[SevenNet-0 (machine-learned potential)] Hf4IrAu (No. 123), (110) surface, 9.1 Å film: surface energy per unit area = 1.53 J m⁻²
[r2SCAN meta-GGA] V5Si3 (I4/mcm), (101) surface, 10.4 Å film: surface energy per unit area = 2.46 J m⁻²
[r2SCAN+SOC] NbWMo4 (Cmm2), (010) surface, 4.5 Å film (remark: doubtful: it includes the strain energy of another functional's geometry): surface energy per unit area = 2.90 J m⁻²
[r2SCAN+rVV10] VPd2NiGe2 (No. 11), (100) surface, 18.6 Å film (remark: doubtful: it includes the strain energy of another functional's geometry): surface energy per unit area = 1.27 J m⁻²
[DFT (PBEsol)] InGa3AlP5 (No. 8), (010) surface, 5.9 Å film: surface energy per unit area = 0.90 J m⁻²
[MACE-MPA-0 (machine-learned potential)] NbNiGe (No. 62), (010) surface, 3.7 Å film: surface energy per unit area = 1.99 J m⁻²
[PBEsol+D3] Cd2OSe (No. 62), (100) surface, 12.0 Å film (remark: doubtful: it includes the strain energy of another functional's geometry): surface energy per unit area = 0.74 J m⁻²
[rev-vdW-DF2] Pd6AuIn8 (No. 148), (10-11) surface, 12.5 Å film (remark: doubtful: it includes the strain energy of another functional's geometry): surface energy per unit area = 1.10 J m⁻²
[r2SCAN meta-GGA] Ti8Ir2Ga (No. 12), (110) surface, 4.1 Å film: surface energy per unit area = 2.11 J m⁻²
[WC] CsBr (No. 194), (11-20) surface, 12.4 Å film (remark: doubtful: it includes the strain energy of another functional's geometry): surface energy per unit area = 0.17 J m⁻²
[r2SCAN meta-GGA] Cs2K2CdP2 (No. 166), (11-20) surface, 5.8 Å film: surface energy per unit area = 0.22 J m⁻²
[DFT (PBEsol)] CaAgGe2 (No. 11), (010) surface, 4.2 Å film: surface energy per unit area = 0.90 J m⁻²
[HSE06 hybrid DFT] CoPtNi2 (No. 139), (100) surface, 7.2 Å film (remark: doubtful: it includes the strain energy of another functional's geometry): surface energy per unit area = 1.62 J m⁻²
[PET-OMat-S (machine-learned potential)] Cd2SnS2Se (No. 156), (11-20) surface, 7.9 Å film: surface energy per unit area = 0.23 J m⁻²
[HSE06 hybrid DFT] Ti4Co (I4/m), (100) surface, 10.5 Å film (remark: doubtful: it includes the strain energy of another functional's geometry): surface energy per unit area = 2.21 J m⁻²
[HSE06 hybrid DFT] AuSn (Pnma), (100) surface, 13.0 Å film (remark: doubtful: it includes the strain energy of another functional's geometry): surface energy per unit area = 0.64 J m⁻²
[DFT-LDA] VMo2 (No. 139), (001) surface, 9.2 Å film (remark: doubtful: it includes the strain energy of another functional's geometry): surface energy per unit area = 4.11 J m⁻²
[DFT (PBEsol)] Hf6PtTe2 (No. 189), (10-10) surface, 6.6 Å film: surface energy per unit area = 1.39 J m⁻²
[DFT (PBEsol)] B4NP2As (No. 8), (010) surface, 6.1 Å film: surface energy per unit area = 0.64 J m⁻²
[PET-OMat-S (machine-learned potential)] Pd6Ge2S (No. 189), (10-10) surface, 17.9 Å film: surface energy per unit area = 1.19 J m⁻²
[DFT (PBEsol)] Pd3Ag4 (No. 71), (010) surface, 7.9 Å film: surface energy per unit area = 1.47 J m⁻²
[r2SCAN meta-GGA] V4CuTe8 (No. 216), (001) surface, 16.1 Å film: surface energy per unit area = 0.37 J m⁻²
[BEEF-vdW] Ba2Pt6GaAs (No. 166), (11-20) surface, 6.7 Å film (remark: doubtful: it includes the strain energy of another functional's geometry): surface energy per unit area = 0.84 J m⁻²
[HSE06 hybrid DFT] BaBiS2F (P4/nmm), (100) surface, 6.3 Å film: surface energy per unit area = 0.63 J m⁻²
[PET-OMat-S (machine-learned potential)] Pd2AgCu3 (No. 123), (101) surface, 11.4 Å film: surface energy per unit area = 1.47 J m⁻²
[r2SCAN meta-GGA] YPd2Au8 (C2/m), (100) surface, 21.6 Å film: surface energy per unit area = 1.16 J m⁻²
[PET-OMat-S (machine-learned potential)] Ba2PtAs2 (No. 12), (010) surface, 6.4 Å film: surface energy per unit area = 0.60 J m⁻²
[DFT (PBEsol)] Sr2Pd2Ag (P4/mbm), (100) surface, 14.8 Å film: surface energy per unit area = 0.80 J m⁻²
[r2SCAN+SOC] LaPd2GeSb (No. 129), (110) surface, 6.7 Å film (remark: doubtful: it includes the strain energy of another functional's geometry): surface energy per unit area = 1.15 J m⁻²
[MACE-MPA-0 (machine-learned potential)] ScPd2Pb (No. 225), (110) surface, 9.3 Å film: surface energy per unit area = 0.78 J m⁻²
[r2SCAN+SOC] BaPdAs (P-6m2), (11-20) surface, 8.6 Å film: surface energy per unit area = 0.85 J m⁻²
[r2SCAN meta-GGA] RhSn4 (Ccce), (110) surface, 8.3 Å film: surface energy per unit area = 0.71 J m⁻²